DFT results

Q: What does r²SCAN, Reuss's bound at 300 K give for LaTi4Se8 (space group C2)?
A: The r2SCAN-calculated K_Reuss at 300 K is 44.2 GPa.

Task: estimate the r²SCAN+rVV10, Reuss's bound at 300 K result for aluminum tin oxide (Al2Sn4O11) (space group P-1).
Answer: r2SCAN-calculated K_Reuss at 300 K 153.3 GPa